Computed values

| Formula | Space group | Theory | Index of refraction | Birefringence δ | experimental value |
|---|---|---|---|---|---|
| TlC2N2 | I41/a | r2SCAN, of the electrons alone, at long wavelengths | 1.634 | 0.006 | - |
| Ta4Sr5O15 | P-3c1 | r2SCAN, of the electrons alone, at long wavelengths | 2.049 | 0.113 | - |
| Ca2TiO4 | Pbca | PBEsol, of the electrons alone, at long wavelengths | 2.239 | 0.076 | - |
| rubidium hexafluorogermanate (Rb2GeF6) | P63mc | r2SCAN, of the electrons alone, at long wavelengths | 1.420 | 0.009 | Rb2GeF6 (phase not stated): refractive index = 1.3898 (at 589 nm, least principal value) |